Computed values

AsS2 in P63/mmc, no. 194 by LDA (VWN) (remark: doubtful: it includes the strain energy of another functional's geometry) -> relative energy E_rel (reference: C2/m structure) 310.0 meV/atom
O in Cmme, no. 67 by RPA@r2SCAN -> relative energy E_rel (reference: C2/m structure) 201.6 meV/atom
CuS in P63mc by rSCAN (remark: doubtful: it includes the strain energy of another functional's geometry) -> relative energy E_rel (reference: C2/m structure) -65.60 meV/atom
SrHOCl in P3m1, no. 156 by SevenNet-l3i5 (machine-learned potential) -> relative energy E_rel (reference: C2/m structure) 19.10 meV/atom
CrAs2 in Cmc21, no. 36 by PBEsol+SOC (remark: doubtful: it includes the strain energy of another functional's geometry) -> relative energy E_rel (reference: C2/m structure) 52.83 meV/atom
CoFe in R-3m, no. 166 by MEAM (force field) -> relative energy E_rel (reference: C2/m structure) -26.76 meV/atom
Zr2PdSi2 in P4/mbm, no. 127 by r2SCAN+rVV10 (remark: doubtful: it includes the strain energy of another functional's geometry) -> relative energy E_rel (reference: C2/m structure) 28.00 meV/atom
WAs2 in Cmc21, no. 36 by hybrid DFT (HSE06) (remark: doubtful: it includes the strain energy of another functional's geometry) -> relative energy E_rel (reference: C2/m structure) 44.57 meV/atom